Computed values

[RPBE//r2SCAN+rVV10] α-quartz SiO2(10-10) with 7.6 vicinal silanols per nm², etch step (*O)3SiF + HF(g) + HF(g) → (*O)2SiF2 + *OH + HF(g) (HF breaking the Si-O back bond, with a second HF as the proton's relay), 1.31 nm² cell (remark: not checked against measurements; the reference surface relaxed to a lower form): co-adsorption energy of both molecules before reaction (negative if bound) = -0.62 eV, reaction energy (from the separated reactants to the separated products) = 0.75 eV, reaction energy (from the separated reactants to the separated products, at the best site found) = -0.09 eV, reaction energy (from the separated reactants to the adsorbed products, before desorption) = 0.75 eV